{"compound": "AuV5(100) surface", "space_group": "Cmmm", "system": "6.5 Å thick film", "method": "DFT-HSE06", "work function Φ [eV]": 4.82}
{"compound": "Hf4GeSi", "space_group": "P4/mcc", "system": "(101) surface, 4.1 Å film", "method": "DFT-r2SCAN", "work function Φ [eV]": 3.67}
{"compound": "WTaN(100) surface", "space_group": "P4/nmm", "system": "9.2 Å thick film", "method": "r2SCAN+SOC", "work function Φ [eV]": 3.85}
{"compound": "AlGaIrCa(11-20) surface", "space_group": "R3m", "system": "8.5 Å thick film", "method": "DFT (LDA)", "work function Φ [eV]": 4.26}
{"compound": "Fe2Zr3Si4", "system": "(010) film, about 8 Å thick (on the ordered crystal's own axes), with Cu for the outermost Fe", "method": "HISS", "work function Φ [eV]": 4.39}
{"compound": "Co4WTi5(101) surface", "space_group": "P4/mmm", "system": "11.8 Å thick film", "method": "DFT-HSE06", "work function Φ [eV]": 3.99}
{"compound": "Al5Ni4Ru(101) surface", "space_group": "P4/mmm", "system": "11.4 Å thick film", "method": "DFT (LDA)", "work function Φ [eV]": 4.61}
{"compound": "UCoGe", "space_group": "Pnma", "system": "(010) surface, 8.7 Å film", "method": "rVV10", "work function Φ [eV]": 4.00}